{"compound": "InAlNSb", "space_group": "P3m1", "system": "(11-20) surface, 3.9 Å film", "method": "PBEsol", "ionization energy [eV]": 5.15}
{"compound": "thenardite (sodium sulfate)", "system": "(010) face, 4.9 Å thick film", "method": "HSE03", "ionization energy [eV]": 7.52}
{"compound": "monoclinic Cd3SSeTe", "space_group": "Cm", "system": "(010) face, 4.4 Å thick film", "method": "PBE", "ionization energy [eV]": 5.72}
{"compound": "rhombohedral CdZn4S5", "space_group": "R3m", "system": "(11-20) face, 3.8 Å thick film", "method": "PBEsol", "ionization energy [eV]": 6.15}
{"compound": "zincblende aluminum arsenide", "system": "(110) face, 10.1 Å thick film", "method": "PBEsol", "ionization energy [eV]": 5.39, "lab value": "AlAs (F-43m): ionisation energy = 6 eV"}
{"compound": "tetragonal Cd2SSe", "space_group": "P4/mmm", "system": "(110) face, 10.9 Å thick film", "method": "RPBE", "ionization energy [eV]": 4.95}
{"compound": "tetragonal LiVF4", "space_group": "I4_1/a", "system": "(110) face, 6.9 Å thick film", "method": "PBEsol", "ionization energy [eV]": 4.68}
{"compound": "trigonal Ga3P2As", "space_group": "P3m1", "system": "(11-20) face, 3.9 Å thick film", "method": "PBEsol", "ionization energy [eV]": 5.53}
{"compound": "WSSe", "system": "P substituting for S in a sheet, 1 in 12", "method": "PBEsol", "remark": "doubtful", "ionization energy [eV]": 5.68}
{"compound": "B1 rubidium chloride", "system": "(001) face, 16.4 Å thick film", "method": "PBEsol", "ionization energy [eV]": 6.05}
{"compound": "cubic AlN (aluminum nitride)", "space_group": "F-43m", "system": "(110) face, 9.3 Å thick film", "method": "r2SCAN+D3(BJ)", "ionization energy [eV]": 5.84, "lab value": "AlN (P63mc): ionisation energy = 9.5 eV (air-exposed epitaxial film, unchanged after sputter and anneal, synchrotron ARUPS)"}
{"compound": "rhombohedral GaAlPSb", "space_group": "R3m", "system": "(11-20) face, 4.1 Å thick film", "method": "PBE", "ionization energy [eV]": 4.72}
{"compound": "LaOBiSe2", "system": "freestanding sheet", "method": "PBEsol+D3(BJ)", "ionization energy [eV]": 5.38}
{"compound": "Li2TaNbO6", "space_group": "R-3", "system": "(11-20) surface, 10.4 Å film", "method": "PBE", "remark": "doubtful: the cells may differ in a second way, such as a distortion that only some of them made, so their differences needn't come from the stated change", "ionization energy [eV]": 6.82}
{"compound": "orthorhombic Ta2O5 (tantalum pentoxide)", "space_group": "Cmmm", "system": "(010) face, 19.7 Å thick film", "method": "PBE", "ionization energy [eV]": 5.60}
{"compound": "rhombohedral NaBiS2 (sodium bismuth sulfide)", "space_group": "R-3m", "system": "(11-20) face, 16.3 Å thick film", "method": "rSCAN", "ionization energy [eV]": 5.05}
{"compound": "trigonal Mg2ZnO3", "space_group": "P-3m1", "system": "(10-10) face, 10.4 Å thick film", "method": "PBEsol", "ionization energy [eV]": 3.97}
{"compound": "trigonal Sn2CGe", "space_group": "P3m1", "system": "(11-20) face, 7.9 Å thick film", "method": "PBEsol", "ionization energy [eV]": 4.51}
{"compound": "Pb3Bi2Sb4Te12", "system": "sheet", "method": "r2SCAN", "ionization energy [eV]": 5.36}
{"compound": "orthorhombic Ga2AlPAs2", "space_group": "Imm2", "system": "(010) face, 6.0 Å thick film", "method": "PBE", "ionization energy [eV]": 5.18}
{"compound": "ScAlN2", "system": "(11-20)-oriented slab, ~9 Å slab cut parallel to {110} of the cubic parent structure, with B occupying the outermost Al sites", "method": "PBE", "ionization energy [eV]": 3.66}
{"compound": "cubic Li3Sb (lithium antimonide)", "space_group": "Fm-3m", "system": "(110) face, 13.9 Å thick film", "method": "PBE", "ionization energy [eV]": 3.87, "lab value": "Li3Sb (α, Na3As type, P63/mmc): ionisation energy = 3.9 eV (photoemissive threshold)"}
{"compound": "InGa4PSb4", "space_group": "Cm", "system": "(010) surface, 4.3 Å film", "method": "PBEsol+D3(BJ)", "ionization energy [eV]": 4.86}
{"compound": "alpha-NaFeO2-type potassium bismuth sulfide", "system": "(11-20) face, 6.1 Å thick film", "method": "r2SCAN+rVV10", "ionization energy [eV]": 4.34}
{"compound": "phenacite-type germanium nitride", "system": "(0001) face, 4.7 Å thick film", "method": "LDA", "ionization energy [eV]": 6.29}
{"compound": "orthorhombic In3P2As", "space_group": "Imm2", "system": "(100) face, 8.4 Å thick film", "method": "r2SCAN", "ionization energy [eV]": 5.35}
{"compound": "monoclinic Cd4SSe3", "space_group": "Cm", "system": "(010) face, 4.3 Å thick film", "method": "HSE06@PBE", "ionization energy [eV]": 6.58}
{"compound": "SnGeSSe3", "system": "sheet", "method": "PBEsol+D3", "remark": "doubtful", "ionization energy [eV]": 5.67}
{"compound": "monoclinic HfZrS4", "space_group": "C2/m", "system": "freestanding sheet, 3 layers thick", "method": "PBE+D3(BJ)", "ionization energy [eV]": 6.33}
{"compound": "zinc-blende AlP", "space_group": "F-43m", "system": "(110) surface, 5.8 Å film", "method": "rSCAN", "ionization energy [eV]": 5.84}
{"compound": "Al2PAs", "space_group": "R3m", "system": "(11-20) surface, 9.9 Å film", "method": "r2SCAN", "ionization energy [eV]": 5.77}
{"compound": "Mg2Cd2Se3Te", "space_group": "P3m1", "system": "(11-20) surface, 4.4 Å film", "method": "RPBE", "ionization energy [eV]": 5.94}